Computed values

Crystal & Symmetry & Theory & Remark & Near-Fermi-level density of states (DOS, window half-width ≈ 0.2 eV) [states/eV per atom] \\
\hline
RhCuAl$_{4}$ & I422 & BLYP & doubtful: the k-mesh, or the interpolation on it, may be too coarse & 0.384 \\